First-principles data

1. orthorhombic Nb36PtSi23 (Pmm2): r²SCAN average volume per atom 15.9 Å3/atom
2. monoclinic Na2MnO3 (C2/m): r²SCAN+rVV10 average volume per atom 10.1 Å3/atom
3. orthorhombic Dy2Ni3Si5 (Ibam): r²SCAN average volume per atom 14.8 Å3/atom
4. tetragonal ordered Mg0.5Cd0.5Te0.75Se0.25 (P-4m2): r²SCAN+rVV10 average volume per atom 32.0 Å3/atom
5. CsYSe2 (R-3m): r²SCAN average volume per atom 32.6 Å3/atom
6. orthorhombic SrPtIn2 (Cmcm): r²SCAN average volume per atom 24.6 Å3/atom
7. orthorhombic Sr2BeO3 (Cmce): r²SCAN+rVV10 average volume per atom 13.1 Å3/atom
8. Sr16Al24PO48Se3 (F-43m): r²SCAN average volume per atom 17.6 Å3/atom